At the r²SCAN level, an O atom (bonded to 3 In at 2.01 to 2.13 Å) in a-In–Ga–Zn–O with cation ratio In:Ga:Zn = 2:1:1 (sample 7, generated by quenching, no defect introduced) (remark: such values missed their lab check; a learned potential made the glass) shows a nuclear quadrupole coupling constant C_Q of ¹⁷O of 4.77 MHz and an electric field gradient asymmetry parameter of 0.40.
According to r2SCAN+rVV10, wurtzite AlN with Ca on 12.5% of the cation sites and Hf on 12.5% of the cation sites (stress-free, one quasi-random Al36Ca6Hf6N48 cell) (remark: this method missed its lab check) has an optical dielectric constant normal to the c-axis of 4.78 and an ε_∞,∥ of 5.00.
According to RPBE + transition-state theory with a kT/h prefactor, an O dangling bond on a single Si near the SiO2/Si(001) interface (model 2) (3.4 Å into the amorphous SiO2 from interface 2, total charge 0, reaction: O-H → bare O + H in a nearby bond) (remark: one path at one site in one model; an end point may not be fully relaxed; not checked against measurements) has a log10 k_f (k_f in s⁻¹, ZPE-corrected) at 125 °C of -30.3, a log10 k_f (k_f in s⁻¹, ZPE-corrected) at 400 °C of -12.4, a log10 of the backward rate constant in s⁻¹, including ZPE correction, at 125 °C of 7.3 and a log10 of the backward rate constant in s⁻¹, including ZPE correction, at 400 °C of 9.8.
According to r2SCAN+rVV10, the reaction TiCl4 → TiCl3* + Cl* on amorphous Al2O3 with 7.2 OH per nm² (1.11 nm² cell) (remark: an unconfirmed saddle; one patch of a glass that a learned potential made; other bonds change too; the saddle may be that of another motion; the slab has a lower form) has a d_TS(Ti–O) of the bond formed in the reaction of 2.09 angstrom, a d_TS(Cl–Al) of the bond formed in the reaction of 2.17 angstrom, a d_TS(Ti–Cl) of the bond cleaved in the reaction of 3.40 angstrom and a lower bound on ν_imag of the transition state of 20 cm^-1.